Calculated properties

When Ruddlesden–Popper O₁₀Ru₃Sr₄ (Cmce, #64) is calculated with r2SCAN, the energy of formation is -2.2 eV/atom.
We ran r2SCAN on Ni₂P₂Y (I4/mmm, #139) and found that its energy of formation is -1.1 eV/atom.
We ran r²SCAN+U on heterogenite (cobalt(III) oxyhydroxide) (R3̄m, #166) and found that its energy of formation is -1.2 eV/atom.
We ran r2SCAN on Cu₂O₂Se₂Sr₂Zn (I4/mmm, #139) and found that its energy of formation is -1.6 eV/atom.
When RbMgI3 (Pnma) is calculated with r²SCAN+rVV10, the energy of formation is -1.4 eV/atom.
We ran r2SCAN on Ba₂F₁₈Zn₇ (P1̄, #2) and found that its energy of formation is -3.0 eV/atom.
When Ag₂AsKO₄ (I4̄2m, #121) is calculated with r2SCAN, the energy of formation is -1.1 eV/atom.
We ran r2SCAN on spinel magnesium thiochromite and found that its energy of formation is -1.2 eV/atom.